Computed values

amorphous Si4O5N2, reaction Si-N + H2O → Si-OH + H-N of one molecule with one Si-N bond, at one 1.73 Å bond picked as typical, with the attacked Si bonded to 2 O and 2 N, and the leaving N to 3 Si at angles of 107° and 129° to the bond by transition-state theory on r2SCAN+rVV10 (remark: not checked against measurements; a learned potential made the glass; other bonds change too; may be several orders of magnitude too high; includes the molecule's move from another atom, where it may react more easily; the attacked bond doesn't fully break; no tunnelling or back reaction) -> log10 rate coefficient (s⁻¹, molecule already at the bond, 25 °C) -17.0
carbon dangling bond back-bonded to three silicon atoms near the interface of Al2O3 with the (0001) face of 4H-SiC, 0.9 Å into the 4H-SiC from interface 2, the C face, (000-1), of 4H-SiC against Al2O3, total charge 0, reaction: C• + H2 → C-H + H by DFT (r2SCAN) (remark: one path at one site in one model; the released atom ends up bonded, not free; the same calculation in HSE06 missed its lab check) -> apparent activation energy relative to the separated neutral dangling bond and gas-phase H2 0.90 eV, reaction energy at infinite separation of reactants and products 0.45 eV